Simulation summary

At the DFT (r2SCAN) level, PrGa2Al2 (I4/mmm) (remark: 4f moments left out) shows a magnetic moment per atom of 0.0 μ_B/atom.